Simulation summary

With MACE-MPA-0 (machine-learned potential), we obtain for RuTa5 [C2/m] a shear modulus (Hill average) of 77.35 GPa, a Young's modulus (Hill average) of 210.6 GPa, a Poisson's ratio (Hill average) of 0.361, a longitudinal speed of sound in a polycrystal of 4.718 km/s, a transverse speed of sound in a polycrystal of 2.199 km/s and an elastic Debye temperature of 284.5 K.
Calculations on Zn2Ag2TeO6 [C2/m] with MACE-MPA-0 (machine-learned potential) yield a shear modulus (Hill average) of 22.45 GPa, a Young's modulus (Hill average) of 60.55 GPa, a Poisson's ratio (Hill average) of 0.349, a longitudinal speed of sound in a polycrystal of 4.087 km/s, a transverse speed of sound in a polycrystal of 1.969 km/s and an elastic Debye temperature of 268.0 K.
Calculations on MoTi4HfSi4 [P4/m] with PET-OMat-S (machine-learned potential) yield a shear modulus (Hill average) of 102.6 GPa, a Young's modulus (Hill average) of 251.5 GPa, an elastic constant C11 of 316.8 GPa, an elastic constant C12 of 88.40 GPa, an elastic constant C13 of 91.31 GPa and an elastic constant C33 of 219.6 GPa.
With SevenNet-0 (machine-learned potential), we obtain for Ir5Co3Mo8 [Fmm2] a shear modulus (Hill average) of 43.32 GPa, a Young's modulus (Hill average) of 122.8 GPa, a highest zone-centre vibration of the computed cell of 200.0 cm⁻¹, an energy of mixing from MoIr and MoCo in the Pmma structure of 5.511 meV/atom, a Poisson's ratio (Hill average) of 0.417 and a longitudinal speed of sound in a polycrystal of 4.692 km/s.
With EAM (force field), we obtain for PdNiPt10 [Cm] a shear modulus (Hill average) of 63.15 GPa, a Young's modulus (Hill average) of 175.3 GPa, a highest zone-centre vibration of the computed cell of 205.4 cm⁻¹, a Poisson's ratio (Hill average) of 0.388, a longitudinal speed of sound in a polycrystal of 4.177 km/s and a transverse speed of sound in a polycrystal of 1.786 km/s.
With PET-MAD-S 1.6 (machine-learned potential), we obtain for Al2V3C [P4_132] a shear modulus (Hill average) of 128.3 GPa, a Young's modulus (Hill average) of 309.0 GPa, an elastic constant C11 of 323.4 GPa, an elastic constant C12 of 99.72 GPa, an elastic constant C44 of 140.6 GPa and a Poisson's ratio (Hill average) of 0.204.
With MACE-MPA-0 (machine-learned potential), we obtain for RuCrTa6 [I4/mmm] a shear modulus (Hill average) of 84.55 GPa, a Young's modulus (Hill average) of 229.5 GPa, an elastic constant C11 of 380.1 GPa, an elastic constant C12 of 230.2 GPa, an elastic constant C13 of 198.4 GPa and an elastic constant C33 of 395.1 GPa.
Calculations on Bi5InAu6 [R32] with PET-OMat-S (machine-learned potential) yield a shear modulus (Hill average) of 10.79 GPa, a Young's modulus (Hill average) of 30.76 GPa, a highest zone-centre vibration of the computed cell of 136.0 cm⁻¹, an energy of mixing from AuBi and AuIn in the P63/mmc structure of 2.096 meV/atom and a Poisson's ratio (Hill average) of 0.425.
With SevenNet-l3i5 (machine-learned potential), we obtain for Ga4In3PAs6 [Cm] a shear modulus (Hill average) of 28.76 GPa, a Young's modulus (Hill average) of 73.44 GPa, a Poisson's ratio (Hill average) of 0.277 and a Vickers hardness (empirical estimate) of 4.343 GPa.
With PET-OMat-S (machine-learned potential), we obtain for AlGe2Sb [I-42d] a shear modulus (Hill average) of 31.62 GPa, a Young's modulus (Hill average) of 78.24 GPa, an elastic constant C11 of 79.11 GPa, an elastic constant C12 of 35.43 GPa, an elastic constant C13 of 33.99 GPa and an elastic constant C33 of 81.47 GPa.
Calculations on InLaMgSr [P4mm] with SevenNet-0 (machine-learned potential) yield a shear modulus (Hill average) of 10.37 GPa, a Young's modulus (Hill average) of 28.14 GPa, an elastic constant C11 of 41.71 GPa, an elastic constant C12 of 29.85 GPa, an elastic constant C13 of 28.56 GPa and an elastic constant C33 of 37.35 GPa.
Calculations on CaAsSe3 [P1] with PBEsol yield a shear modulus (Hill average) of 11.99 GPa, a Young's modulus (Hill average) of 30.54 GPa and a Poisson's ratio (Hill average) of 0.274.
With LDA, we obtain for H8N2IBr [P4mm] a shear modulus (Hill average) of 11.62 GPa, a Young's modulus (Hill average) of 28.85 GPa, an energy of mixing from H4NI and H4NBr in the P4/nmm structure of 4.993 meV/atom and a Poisson's ratio (Hill average) of 0.241.
Calculations on Sn4Sc3Si [P-6] with PET-OMAD-S (machine-learned potential) yield a shear modulus (Hill average) of 15.58 GPa, a Young's modulus (Hill average) of 43.31 GPa, a highest zone-centre vibration of the computed cell of 263.5 cm⁻¹, a Poisson's ratio (Hill average) of 0.390, a longitudinal speed of sound in a polycrystal of 3.791 km/s and a transverse speed of sound in a polycrystal of 1.612 km/s.
Calculations on TaTi3Cu3 [P6mm] with EAM (force field) yield a shear modulus (Hill average) of 33.12 GPa, a Young's modulus (Hill average) of 90.64 GPa, a highest zone-centre vibration of the computed cell of 345.5 cm⁻¹, an energy of mixing from Ta4Cu3 and Ti4Cu3 in the P6/mmm structure of 52.58 meV/atom, a Poisson's ratio (Hill average) of 0.368 and a longitudinal speed of sound in a polycrystal of 4.432 km/s.
With MACE-MPA-0 (machine-learned potential), we obtain for Sn6Mg5Ca [C2/m] (remark: doubtful) a shear modulus (Hill average) of 10.30 GPa, a Young's modulus (Hill average) of 28.56 GPa, a Poisson's ratio (Hill average) of 0.386, a longitudinal speed of sound in a polycrystal of 3.362 km/s, a transverse speed of sound in a polycrystal of 1.446 km/s and an elastic Debye temperature of 167.4 K.